Calculated properties

Q: What does r2SCAN give for Sc3Mg12Si (P21/m)?
A: The E_form is -0.1 eV atom⁻¹.

Task: estimate the r2SCAN result for rock-salt indium monoarsenide (Fm-3m, #225).
Answer: E_form -0.1 eV atom⁻¹
As measured, InAs (cubic, F-43m) has a formation enthalpy of -58 kJ/mol.

Task: estimate the r2SCAN result for ScIrO3 (R-3, #148).
Answer: E_form -2.1 eV atom⁻¹

Q: What does r2SCAN+rVV10 give for NaLiSn2N2 (Cm, #8)?
A: The E_form is -0.3 eV atom⁻¹.

Task: estimate the r2SCAN result for SrCu2GeS4 (P3121, #152).
Answer: E_form -0.9 eV atom⁻¹

Q: What does r2SCAN+D4 give for Sb2Po3 (C2/m, #12)?
A: The E_form is 0.0 eV atom⁻¹.

Q: What does r2SCAN give for LiSbTeO6 (R3, #146)?
A: The E_form is -1.4 eV atom⁻¹.

Q: What does r2SCAN give for K2Li2NbAlAs4 (C222, #21)?
A: The E_form is -0.7 eV atom⁻¹.

Q: What does r2SCAN give for MnFe5Al4 (Pmmm, #47)?
A: The E_form is -0.2 eV atom⁻¹.

Task: estimate the r2SCAN+U result for Mg6NiO8 (Fm-3m, #225).
Answer: E_form -2.6 eV atom⁻¹

Task: estimate the PBEsol result for stannite Cu2ZnSiTe4.
Answer: E_form -0.1 eV atom⁻¹

Q: What does r2SCAN give for Pd3PtGa4 (R3, #146)?
A: The E_form is -0.7 eV atom⁻¹.